Calculated properties

With GGA-PBE, we obtain for a 2D slab of Sb₃BiSe₂Te₄ (remark: doubtful) a directionally averaged hole effective mass (harmonic mean) of 0.839 m_e.
Calculations on LiAgH₃ in R3c, no. 161 with PET-MAD-S 1.6 (machine-learned potential) yield a frequency of the lowest Γ-point optical mode (negative values denote imaginary frequencies) of 144.7 cm^-1.
With r2SCAN+rVV10, we obtain for ordered Ge₀.₇₅Si₀.₂₅O₂ in Pmmm, no. 47 a mean atomic volume of 9 Å^3/atom.
With GGA-PBEsol, we obtain for Ti₂HfCN₂ in P3m1, no. 156 (+1.2% isotropic strain within the (0001) plane) a lattice constant a of 3.119 Å, a c of 7.431 Å, a density ρ of 8.334 g/cm³, an average nearest-neighbour interatomic distance of 2.165 Å, a shortest bond length from C to its first coordination sphere of 2.169 Å and a longest C–X distance (X = first-shell neighbor) of 2.227 Å.